## hexagonal Y2VRu3 intermetallic in P63/mmc
DFT-r2SCAN results
nearest neighbours (V–Ru): 2.51 Å
nearest neighbours (Y–Ru): 2.87 Å